| compound | symmetry | method | result |
|---|---|---|---|
| orthorhombic Al3Cu2Ba | Cmcm | r2SCAN | E_form -0.34 eV atom⁻¹ |
| orthorhombic ZnTi3B4 | Pmmm | r2SCAN | bulk modulus B 201 GPa |